Calculated properties

With GGA-PBEsol, we obtain for Fe8Al3 (R-3m, no. 166) a lattice parameter a of 4.016 angstrom, a lattice parameter c of 27.16 angstrom, a density ρ of 6.930 g/cc, a ⟨dNN⟩ of 2.415 angstrom and a smallest interatomic separation of 2.391 angstrom.